{"formula": "CaHfO2F2", "sg": "R3m", "case": "-1.6% uniaxial strain along [11-20]", "xc": "PBE", "average volume per atom [A^3/atom]": 12.4}